Calculated properties

CaS<sub>2</sub>O<sub>6</sub>, Na substitutional on Ca (Na<sub>Ca</sub>) in a sheet, substituted fraction x = 1/4 by r2SCAN+D3(BJ) → total magnetic moment per cell 1 μB, maximum site-projected spin moment 0.040 μB
Pd<sub>6</sub>Ag<sub>5</sub>Sn (space group P2/m), neutral Pd vacancy (V<sub>Pd</sub>) (next to 6 Ag, 4 Pd and 2 Sn), 24-atom supercell, elemental reference states by hybrid DFT (HSE06) (remark: doubtful: it includes the strain energy of another functional's geometry) → defect formation enthalpy ΔH<sub>f</sub> 1.2 eV